Simulation summary

formula  case  functional  remark  energy change from the stoichiometric interface (relative to O2 and F2 at 0 K, uncorrected) [eV per O replaced]
short-circuited Ru(0001)/Pca2_1-HfO2(111)/Ru(0001) heterostructure  6 cation planes thick, hcp Ru strained to fit the film, abrupt single-domain model, polarization counted from cubic fluorite, with 1/2 O removed and 1/2 F added for each outermost cation at its top interface, polarized away from the top interface  PBEsol on r2SCAN+rVV10 geometries  not checked against measurements; includes any change in the interface's reconstruction  0.08
MFM capacitor at V = 0 (film: Pca21 Hf0.5Zr0.5O2 (001), both electrodes: RuO2 (100) with O termination)  8 cation planes thick, ordered alloy, rutile RuO2 strained to fit the film, abrupt single-domain model, polarization counted from cubic fluorite, with 1/2 O removed and 1/2 F added for each outermost cation at its top interface, polarized toward the top interface  RPBE on r2SCAN+rVV10 geometries  not checked against measurements; an electrode reconstructed; an energy is sensitive to spin; the reference film became distorted at an interface; includes any change in the interface's reconstruction  -1.24